Crystal; Space group; System; Functional; Remark; Result
TiTaAu; P4/nmm; -; SCAN; -; formation energy per atom -0.41 eV per atom
Mo3Nb4Pt; Pmmm; +4.5% equibiaxial strain in (001), other strain components zero; DFT-PBEsol; without LO-TO splitting; ω_max(Γ) 215 1/cm
CdY2Ag; P4/mmm; -; r²SCAN+SOC; -; cell volume per atom 24.9 A^3/atom
SSe3Zr2; C2/m; -; DFT (LDA); -; computed E_gap 0.26 eV
HfVWSi6; Fmm2; -; DFT-r2SCAN; -; "electron-phonon interaction constant lambda 0.325; electron mean free path at 300 K 9.552 nm"
Bi2F8Hg; C2/m; -; DFT-HSE06; -; computed E_gap 4.78 eV
TiV4W; F-43m; -; MACE-MPA-0 (machine-learned potential); -; minimum optical phonon frequency ω_min at the Γ point (imaginary modes negative) 99.46 1/cm
Zr2C; P-31m; -; r²SCAN+D3(BJ); -; cell volume per atom 16.8 A^3/atom
LiPd2Sn; Fm-3m; -; BEEF-vdW; -; computed E_gap 0.00 eV
In2GaTeSe2; P3m1; -; HSE06+D3(BJ); -; computed E_gap 0.81 eV
CdHg2STe2; Cm; -; HISS+SOC; -; computed E_gap 0.50 eV
Re3Ga; Fm-3m; on the lattice of Mn3Ga; DFT-HSE06; -; minimum optical phonon frequency ω_min at the Γ point (imaginary modes negative) -101.3 1/cm
Zr2CdN; Cmcm; -; DFT-PBEsol; -; "density of states within about 0.2 eV of the Fermi energy 0.535 states/eV per atom; G_VRH 76.10 GPa; Hill-averaged Young's modulus 192.7 GPa; Hill-averaged Poisson ratio 0.266; polycrystalline P-wave velocity 5.546 km s⁻¹; S-wave velocity of the polycrystalline material 3.132 km s⁻¹"
AlCdLaY; F-43m; -; DFT (LDA); -; formation energy per atom -0.35 eV per atom
HgPb3Sn2Te6; C2/m; -; SCAN+rVV10; -; density of states within about 0.4 eV of the Fermi energy 0.283 states/eV per atom
Hf2N3V2; Imm2; -; MACE-MPA-0 (machine-learned potential); -; K_0 218 GPa
AuCuSc; Cmcm; -; DFT-r2SCAN; -; formation energy per atom -0.57 eV per atom
AsGaIn3P3; R3m; -; DFT-PBEsol; doubtful; κ_L along the c axis at 300 K 13.96 W/(m·K)
Au3Si; P63/mmc; -; r²SCAN-L; -; density of states within about 0.2 eV of the Fermi energy 0.298 states/eV per atom
τ-MnAl; P4/mmm; -; MACE-MPA-0 (machine-learned potential); -; cell volume per atom 13.3 A^3/atom
N3Ta2W; Cm; -; DFT-r2SCAN; -; "crystallographic density D_x 15.40 g/cm³; average distance from each atom to its closest neighbor 2.203 Å; length of lattice vector a 7.645 Å; cell length b 2.916 Å; unit-cell edge length c 5.802 Å; angle between the a and c axes of the conventional cell 101.6 deg"
As2BaNiV; I-4m2; fixed BaVNiP2 cell; PBEsol+DMFT; -; "largest lasting magnetic moment of any d shell in the paramagnetic regime 0.914 μB; maximum instantaneous local moment of a d shell 2.074 μB; mass enhancement factor 1.853"
Ge2SSe3; Cm; -; rVV10; -; formation energy per atom -0.21 eV per atom
Ir2VZn; P4/mmm; 8 GPa; r²SCAN+D3(BJ); -; cell volume per atom 13.1 A^3/atom